Calculated properties

HSE06 run on Co4PtNi8(100) surface (C2/m, monoclinic), d_slab = 11.7 Å (remark: doubtful: it includes the strain energy of another functional's geometry) finished: surface energy per unit area = 1.66 J m-2
PBEsol run on KNO2(001) surface (P2_1/c, monoclinic), d_slab = 10.1 Å finished: surface energy per unit area = 0.10 J m-2
LDA run on InGaTe2(101) surface (I4/mcm, tetragonal), d_slab = 7.8 Å (remark: doubtful: it includes the strain energy of another functional's geometry) finished: surface energy per unit area = 0.53 J m-2
WC run on Sr5Ca2 (C2/c), (001) surface, 10.6 Å film (remark: doubtful: it includes the strain energy of another functional's geometry) finished: surface energy per unit area = 0.69 J m-2